Calculated properties

Al₃Ni₂ (P3̄m1), interstitial P (Pᵢ) diffusion, P replacing Al at rest, the Al atom expelled, fastest in-plane direction of (001), under 1 bar of P2 gas, ideal dilute solution, no compound phase by PBEsol + harmonic transition-state theory on rescaled r2SCAN geometries and vibrations (remark: not checked against measurements; one saddle of the network is mostly a move of host atoms, with an assumed prefactor; beyond the dilute limit, so only a formal value) => log10 permeability in atoms/(m·s) at 100 °C 12.8, log10 permeability in atoms/(m·s) at 400 °C 15.1
gas-phase dissociative ionization e⁻ + SiCl(NMe2)3 → SiCl(NMe2)2 + NMe2⁺ (rearranged) + 2 e⁻ by ωB97M-V//ωB97X-D3(BJ) (remark: not checked against measurements) => thermodynamic threshold energy at 0 K 10.05 eV
vacant O site in amorphous In–Si–Zn oxide (In:Si:Zn = 3:1:2), mean for 3 oxygen sites, each surrounded by 3 In by HSE06 (remark: a learned potential made the glass; not checked against measurements) => lowest single-hop vacancy migration barrier, charge +2 1.04 eV
FE PbZr₀.₅Ti₀.₅O₃ (tetragonal, P4mm, (001) orientation) between the Co-terminated faces of two CoAl(001) electrodes shorted together, 16 cation planes thick, ending in (Zr,Ti)O2 below and PbO above, ordered alloy, CsCl-type CoAl strained to fit the film, abrupt single-domain model, polarized toward the top interface, at the interface that the polarization points toward by r2SCAN+rVV10 (remark: not checked against measurements) => number of contacts per unit area between film O and electrode Co atoms 6.3 per nm², minimum distance between O in the film and Co in the electrode 2.05 angstrom, average contact length d_avg from oxygen in the film to cobalt in the electrode 2.15 angstrom, number of contacts per unit area between film Pb and electrode Co atoms 18.9 per nm², minimum distance between Pb in the film and Co in the electrode 2.43 angstrom, average contact length d_avg from lead in the film to cobalt in the electrode 2.75 angstrom
gas-phase dissociative electron attachment e⁻ + IrCp(NCMe) → IrCp⁻ + MeCN, NCMe: acetonitrile by r2SCAN-D4//ωB97X-D3(BJ) (remark: not checked against measurements) => thermodynamic threshold energy at 0 K 1.99 eV
InP (indium phosphide) (P6₃mc), wurtzite-type, stretched along [0001] with transverse and shear stresses relaxed to zero by r2SCAN (remark: not checked against measurements) => engineering tensile strain at peak stress 16 %
hydroxylated (1̄11) face of monoclinic-phase HfO₂ with singly coordinated OH at 2.3 nm⁻² and bridging OH at 2.3 nm⁻², band of the bend of OH bonded to Hf (one mode per cell) at the reacting site before the step O-H* + AlMe3 → O-AlMe2* + CH4, 1.3 nm² surface cell by rev-vdW-DF2 (remark: not checked against measurements) => IR band intensity per simulation cell (electric field along the surface normal) 23 km/mol
polar Pca2₁ Hf₀.₅Zr₀.₅O₂ containing K on 6.25% of cation sites together with compensating O-site vacancies on 4.69% of O sites, fully relaxed Hf₁₅Zr₁₅K₂O₆₁ supercell, one special quasi-random structure by r2SCAN+rVV10 (remark: a more distorted form of the stress-free polar phase is lower) => Born effective charge Z* of K (average) 1.24 e, Born effective charge Z* of Hf (average) 5.18 e, Born effective charge Z* of Zr (average) 5.21 e, Born effective charge Z* of O (average) -2.60 e
bare CoSi2(111), ending in a Si-Co-Si trilayer, surface Si atom (bonded to 3 Co and 2 Si, and to N of the adsorbate; 0.1 Å above the adsorbate-free surface's top heavy atom; one of 3 alike) beside intact adsorbed ZrCp(NMe2)3, coverage 0.91 per nm² by r2SCAN on r2SCAN+rVV10 geometries (remark: partly dissociated, with a bond stretched by over 18%) => ground-state QTAIM charge of Si 0.92 e, QTAIM charge of Si in the presence of the core hole, including the hole's charge 0.07 e
bulk solid phase of PbF₂ (Fm-3m), etch reaction PbF2(s) + PMe3(g) → PbF2(PMe3)(g) by ωB97M-V//r2SCAN+rVV10 (remark: only r2SCAN+rVV10 has a lab check's verdict) => overall reaction energy, normalised to the number of atoms removed 1.61 eV
third intermediate in the aqueous cleavage of the Si-O bond of SiF3-OGa(OH)2(H2O) (a cluster model of a silicate of Ga) by HF, 3 further explicit waters, etchant at 1 mol/L, associative path; at this point: adduct by B3LYP-D4/C-PCM => interatomic distance r(Si-O) for the bond to the departing group 1.821 angstrom
α-cristobalite SiO₂(101) with a single-silanol density of 4.9 nm⁻², band of the rock of CH3 bonded to Si (mixed with the antisymmetric Si-C stretch of CH3 bonded to Si; the 2nd highest in wavenumber of 3 such; 2 modes per cell) at the reacting site before the step O-SiMe3* + ZrCl4 → O-ZrCl3* + SiMe3Cl (earlier: SiMe3(NMe2) binds at O-H and loses NMe2 as HNMe2), 1.6 nm² surface cell by r2SCAN+rVV10 (remark: such values missed their lab check in r2SCAN+rVV10) => mean harmonic wavenumber weighted by IR intensity 763 1/cm, harmonic wavenumber after deuteration (H → D) 622 1/cm